| compound | space group | method | result |
|---|---|---|---|
| CoGaNiO4 | #91 | r2SCAN+U | electron occupation of the 4p subshell per gallium atom 0.7; VBM-referenced center of mass of the occupied Ga 4p partial DOS -4.62 eV; electron occupation of the 2p subshell per oxygen atom 5.0; VBM-referenced center of mass of the occupied O 2p partial DOS -3.62 eV |
| GaGeN2Ti4 | #187 | r2SCAN | formation energy from the elements -1.31 eV per atom |
| Mg6SrZn6 | #71 | r2SCAN | interband ε2 at 0.5 eV 118; interband ε2 at 0.75 eV 76; interband ε2 at 1 eV 55; interband ε2 at 1.25 eV 44; interband ε2 at 1.5 eV 41; interband ε2 at 2 eV 19 |
| Ba2Ge3MgPt4 | #115 | r2SCAN | average Bader charge of Ba 1.28 e; average Bader charge of Mg 1.54 e; average Bader charge of Pt -1.19 e; average Bader charge of Ge 0.22 e |